Calculated properties

| Formula | Symmetry | Case | Theory | Remark | Mean electron effective mass [electron masses] |
|---|---|---|---|---|---|
| K3TeF | Pm-3m | - | r2SCAN | - | 0.29 |
| C4H9NO4Se | Pc | at p = 2 GPa | HISS | doubtful | 1.74 |